DFT results

As measured, undoped MgSiO3 (enstatite, Pbca) has a band gap of 8.8 eV (300 K, normal-incidence specular reflectance). At the DSH level, a Ge substitutional on Mg (GeMg) in akimotoite (MgSiO3) (space group #148) (1/8 substitution) shows a computed largest spacing between adjacent energy levels near the Fermi level of 6.697 eV and a computed gap between the highest occupied and lowest unoccupied levels of 6.697 eV.
At the PET-OMAD-S (machine-learned potential) level, a neutral vacant Nb site (VNb) (site 3 of 3) in Nb2TiN3 (space group #187) (48-atom simulation cell, with respect to the elemental phases) shows an energy of formation of 3.3 eV.
According to SevenNet-0 (machine-learned potential), InAlTi6O2 (space group #38) has a formation enthalpy of -1.2 eV atom⁻¹.
According to r2SCAN+D3(BJ), a Zn2CuTa(110) slab (space group #99) (t_film = 5.9 Å) has a surface energy of 2.3 J m-2.
According to PBEsol, RhCu5 (space group R32) has a DOS near EF (about ±0.4 eV) of 0.546 states/eV per atom.
At the HSE06 level, a (11-20) slab of CuPdLa2O6 (approximately 8 Å thick) shows a maximum site-projected spin moment of 0.692 μ_B.
According to PET-OMat-S (machine-learned potential), Ti2ZrHfS4Se4 (space group #12) (remark: doubtful: it includes the strain energy of another functional's geometry) has an E_mix (ref. ZrTiS2Se2 and HfTiS2Se2, both P2/m) of 0.087 meV atom⁻¹.
At the MACE-MPA-0+D3(BJ) (machine-learned potential) level, NbY3O7 (space group #20) shows a formation enthalpy of -3.5 eV atom⁻¹.
According to HSE06, the (100) surface of Sc4AsTe3 (space group I4/mmm) (5.7 Å film) has a DOS near EF (about ±0.2 eV) of 0.541 states/eV per atom.
According to PBEsol, the (100) surface of Ca2CdSbBi (space group Cmc21) (9.3 Å film) has a computed lowest direct bandgap of 0.358 eV.
According to HSE06, a SnGeSiO6(11-20) slab (space group #149) (t_film = 4.8 Å) has an ionisation energy of 8.9 eV.
According to rev-vdW-DF2, IrLaMgGe2 (space group #119) has a DOS near EF (about ±0.2 eV) of 0.479 states/eV per atom.